Calculations on tetradymite-type Sb<sub>2</sub>Te<sub>2</sub>Se (space group R-3m, #166) with HSE06 with spin-orbit coupling yield a signed inversion gap at the HSE06 level (positive if normal, negative if inverted) of -0.19 eV, a HSE06+SOC band gap of 0.19 eV and a topological gap (HSE06) of 0.19 eV.